We ran PBE on MgGeC2N4 (C2/m) (lattice parameters set to MgSnC2N4 values) and found that its hole mass (harmonic mean over directions) is 0.435 m_e.